At the OFR2 level, NbW2Mo8 (space group C2/m) shows a calculated E$_{g}$ of 0.00 eV.
According to HSE06+D3(BJ), C12H8AgN5O3 (space group C2, No. 5) has a calculated E$_{g}$ of 3.16 eV.
According to DFT (PBEsol), Pb$_{4}$Sn$_{5}$Si$_{3}$ (space group P3m1) (external pressure of 0.5 GPa) has a calculated E$_{g}$ of 0.00 eV.
At the DFT (r2SCAN) level, Al$_{2}$Ni$_{3}$PdSc$_{2}$ (space group P3m1) shows a calculated E$_{g}$ of 0.00 eV.
At the hybrid DFT (HSE06) level, Pd$_{3}$Pb$_{2}$O$_{5}$ (space group Cmmm) (external pressure of 15 GPa) shows a calculated E$_{g}$ of 0.00 eV.
At the hybrid DFT (HSE06) level, CuNi$_{3}$ (space group I4/mmm) shows a calculated E$_{g}$ of 0.00 eV.
According to DFT (PBEsol), InLiCs$_{2}$Cl$_{6}$ (space group Fm$\bar{3}$m) has a calculated E$_{g}$ of 2.87 eV.
At the BLYP level, TiZrN$_{2}$ (space group C2) shows a calculated E$_{g}$ of 0.00 eV.
At the rMS-RPBEl level, NiCs$_{2}$Br$_{5}$ (space group P4/mmm) shows a calculated E$_{g}$ of 0.66 eV.
According to rVV10, C$_{17}$H$_{10}$N$_{5}$O$_{8}$Se$_{4}$ (space group P$\bar{1}$) has a calculated E$_{g}$ of 0.82 eV.
At the evGW0@r2SCAN level, SeF$_{6}$ (space group Im$\bar{3}$m) (external pressure of 6 GPa) shows a calculated E$_{g}$ of 10.63 eV.
At the rMS-RPBEl level, SbNO$_{2}$F$_{6}$ (space group Cmmm) shows a calculated E$_{g}$ of 3.88 eV.
According to WC, cubic Laves phase Rh$_{2}$Eu (under biaxial strain of -3.6% in the (001) plane) has a calculated E$_{g}$ of 0.00 eV.
At the evGW0@PBEsol level, Al$_{3}$B$_{3}$N$_{3}$SbP$_{2}$ (space group P31m) shows a calculated E$_{g}$ of 1.41 eV.
At the HSE06+D3 level, C$_{2}$N$_{4}$O$_{4}$Te$_{3}$ (space group C2/c) (-1.2% [010] uniaxial strain) shows a calculated E$_{g}$ of 1.28 eV.
According to evGW0@r2SCAN, Pb3ZnTaNbO9 (space group P3m1) has a calculated E$_{g}$ of 4.06 eV.